First-principles data

sulvanite Cu3NbS4 (P-43m), (110) surface, ending in half a plane of Cu2S2 over CuNbS2 by r2SCAN meta-GGA → surface energy σ 0.65 J/m^2
Pt2RhSc4Zn (R-3m, No. 166), (0001) surface, a half layer of Zn termination above Sc by r2SCAN meta-GGA → surface energy σ 1.37 J/m^2
Ba2MnO6Te (Fm-3m, No. 225), (110) surface, 2 O termination above Ba2MnTeO2 by r²SCAN+U → surface energy σ 1.14 J/m^2
CaSnSr (Pnma, No. 62), (001) surface, Sr termination above Sn by r2SCAN meta-GGA → surface energy σ 0.67 J/m^2
triclinic nickel metavanadate, (010) surface, 3 O termination above V by r²SCAN+U → surface energy σ 0.52 J/m^2
B6Ta5 (Cmmm, No. 65), (010) surface, B termination above Ta, Ta, B and B by r2SCAN meta-GGA → surface energy σ 3.26 J/m^2
F4H8N2OV (Pna2_1, No. 33), (100) surface, a half layer of H termination above NH2 (out of NH2V), O, 2 F (out of HF2), H (out of HF2), V (out of NH2V), H, H, a half layer of H and H by r²SCAN+U+rVV10 → surface energy σ 0.35 J/m^2
F6MgZn2 (P4_2/mnm, No. 136), (001) surface, ZnF2 termination above MgF2 by r2SCAN meta-GGA → surface energy σ 0.85 J/m^2
BaO3Sn2 (C2/c, No. 15), (110) surface, O termination above 2 Sn, O and Ba2O2 by r2SCAN meta-GGA → surface energy σ 0.45 J/m^2
MgMnRh4Ga2 (P4/mmm), (001) surface, ending in half a plane of MgGa over 2 Rh by r2SCAN meta-GGA → surface energy σ 2.20 J/m^2
NiCO3 (R-3c), (10-10) surface, ending in O over NiCO by r²SCAN+U → surface energy σ 1.09 J/m^2
TbMgSn (I4/mmm), (110) surface, ending in half a plane of Mg over TbSn by r2SCAN meta-GGA → surface energy σ 1.01 J/m^2